Calculations on In3Al5P6As2 [R3m] with PBEsol (remark: without LO-TO splitting) yield a highest-frequency Γ mode without LO–TO splitting of 456 cm^-1.
With MACE-MPA-0 (machine-learned potential), we obtain for InGa4AlSb6 [P3m1] (remark: without LO-TO splitting) a highest-frequency Γ mode without LO–TO splitting of 281 cm^-1.
With PET-OMAD-S (machine-learned potential), we obtain for CuZn2Al [Pmm2] (remark: without LO-TO splitting) a highest-frequency Γ mode without LO–TO splitting of 290 cm^-1.
Calculations on Ga2Al5P4Sb3 [R3m] (+4.5% biaxial strain in the (11-20) plane, other dimensions held) with SevenNet-l3i5 (machine-learned potential) (remark: without LO-TO splitting) yield a highest-frequency Γ mode without LO–TO splitting of 360 cm^-1.
Calculations on Zn3PBrI2 [Pm] with PBEsol (remark: without LO-TO splitting) yield a highest-frequency Γ mode without LO–TO splitting of 390 cm^-1.
Calculations on NbTe2Br2 [P-1] ((001) plane strained biaxially by +4.5%) with PET-OMat-S+D3(BJ) (machine-learned potential) (remark: without LO-TO splitting) yield a highest-frequency Γ mode without LO–TO splitting of 249 cm^-1.
With HSE12s, we obtain for NbNiSn [F-43m] (at a pressure of 1.5 GPa) (remark: without LO-TO splitting) a highest-frequency Γ mode without LO–TO splitting of 229 cm^-1.
With SevenNet-0 (machine-learned potential), we obtain for Pb2ZrNbO6 [R3m] (remark: without LO-TO splitting) a highest-frequency Γ mode without LO–TO splitting of 671 cm^-1.
With r2SCAN, we obtain for Na2HOCl [P21/m] (remark: without LO-TO splitting) a highest-frequency Γ mode without LO–TO splitting of 3784 cm^-1.
Calculations on MgRuAgSi [F-43m] with SevenNet-0 (machine-learned potential) (remark: without LO-TO splitting) yield a highest-frequency Γ mode without LO–TO splitting of 282 cm^-1.
With PBEsol, we obtain for Co3Ga2Ge [Cmmm] ([100]–[001] shear strain: +2.4%) (remark: without LO-TO splitting) a highest-frequency Γ mode without LO–TO splitting of 270 cm^-1.
Calculations on W2Ti2S7Se [P3m1] (-1.5% biaxial strain in the (0001) plane) with r2SCAN+D3(BJ) (remark: without LO-TO splitting) yield a highest-frequency Γ mode without LO–TO splitting of 440 cm^-1.
With r2SCAN, we obtain for cubic MgO2 ((001) plane strained biaxially by -2%) (remark: without LO-TO splitting) a highest-frequency Γ mode without LO–TO splitting of 925 cm^-1.
Calculations on KAgAu2Se2 [C2/m] with PET-OMat-S (machine-learned potential) (remark: without LO-TO splitting) yield a highest-frequency Γ mode without LO–TO splitting of 239 cm^-1.
With r2SCAN, we obtain for WAlSe4 [C2/m] (remark: without LO-TO splitting) a highest-frequency Γ mode without LO–TO splitting of 332 cm^-1.
Calculations on CuAu-type CuGaSe2 with HSE06 (remark: without LO-TO splitting) yield a highest-frequency Γ mode without LO–TO splitting of 268 cm^-1. When CuGaSe2 (chalcopyrite, I-42d) is measured, the highest zone-centre phonon is 273 cm⁻¹ (single crystal, E mode, Raman).